First-principles data

A neutral tin monovacancy (V(Sn)) in W-Mo-Sn compound WMoSn [I4/mmm] (relative to the pure elements, supercell of 30 atoms) was studied in r²SCAN+SOC (remark: doubtful: it includes the strain energy of another functional's geometry), where its defect formation energy equals 2.3 eV.
A neutral Se vacancy (next to 1 Hf and 2 Zr) in HfZr3S4Se4 [P3m1] (36-atom cell, from the pure elements) was studied in LDA (remark: doubtful: it includes the strain energy of another functional's geometry), where its defect formation energy equals 2.6 eV.
A neutral copper monovacancy (V(Cu)) (11-fold site) in Ti-Cu-Al compound TiCu₂Al₃ [Pm] (relative to the pure elements, supercell of 24 atoms) was studied in PET-MAD-S 1.6 (machine-learned potential), where its defect formation energy equals 1.3 eV.
Within PET-OMat-S+D3(BJ) (machine-learned potential), a neutral arsenic monovacancy (V(As)) (site 1 of 2) in Al₅As₄Sb [Imm2] (relative to the pure elements, supercell of 30 atoms) is found to have a defect formation energy of 3.6 eV.
A neutral palladium monovacancy (V(Pd)) (next to 2 Cu and 10 Pd) in Pd-Cu compound Pd₇Cu [Fm3̄m] (32-atom simulation cell, Pd-rich chemical potentials) was studied in PBEsol (remark: doubtful), where its defect formation energy equals 1.4 eV.
Within PET-OMat-S (machine-learned potential), a neutral Se vacancy (site 1 of 4) in a sheet of Pt3Se4Te2 (27-atom cell, from the pure elements) is found to have a defect formation energy of 1.7 eV.
A neutral tin monovacancy (V(Sn)) (site 1 of 3) in Sn₃TiS₅Se₃ [P1] (relative to the pure elements, supercell of 24 atoms) was studied in r²SCAN+D3(BJ), where its defect formation energy equals 3.3 eV.
Within r²SCAN, a neutral strontium monovacancy (V(Sr)) in strontium platinum germanide SrPt₄Ge₂ [P4₂/mnm] (relative to the pure elements, supercell of 28 atoms) is found to have a defect formation energy of 2.9 eV.
Within WC, neutral antimony on the indium site (Sb(In)) (site 1 of 3) in In₃Au₄Sb₃Bi₂ [Cm] (relative to the pure elements, supercell of 36 atoms) (remark: doubtful: it includes the strain energy of another functional's geometry) is found to have a defect formation energy of 0.7 eV.
Within r²SCAN, a neutral beryllium monovacancy (V(Be)) in rubidium beryllium arsenide RbBe₄As₃ [P4/mmm] (relative to the pure elements, supercell of 32 atoms) (remark: doubtful) is found to have a defect formation energy of 1.1 eV.
A neutral Cu interstitial in InGaAl3As5 [Cm] (30-atom cell, from the pure elements) was studied in optB88-vdW (remark: doubtful: it includes the strain energy of another functional's geometry), where its defect formation energy equals 2.3 eV.
Within mBEEF, a neutral ruthenium monovacancy (V(Ru)) in Ru-Pt-Ga compound RuPtGa₂ [P4/mmm] (relative to the pure elements, supercell of 32 atoms) (remark: doubtful: it includes the strain energy of another functional's geometry) is found to have a defect formation energy of 1.0 eV.
A neutral tantalum monovacancy (V(Ta)) (site 2 of 3) in Hf-Ta-W compound HfTa₅W₆ [C2/m] (relative to the pure elements, supercell of 24 atoms) was studied in PBEsol, where its defect formation energy equals 4.9 eV.
A neutral platinum monovacancy (V(Pt)) in Pt-Pd-Bi compound Pt₂Pd₈Bi [P1̄] (relative to the pure elements, supercell of 33 atoms) was studied in r²SCAN, where its defect formation energy equals 1.4 eV.
A neutral nitrogen monovacancy (V(N)) (site 4 of 6) in tantalum tungsten nitride TaW₂N₃ [P3m1] (relative to the pure elements, supercell of 48 atoms) was studied in HSE06 (remark: doubtful: it includes the strain energy of another functional's geometry), where its defect formation energy equals 0.9 eV.
A neutral thallium monovacancy (V(Tl)) in sodium silver thallium fluoride Na₂AgTlF₆ [R3] (relative to the pure elements, supercell of 40 atoms) was studied in LDA (remark: doubtful: it includes the strain energy of another functional's geometry), where its defect formation energy equals 3.8 eV.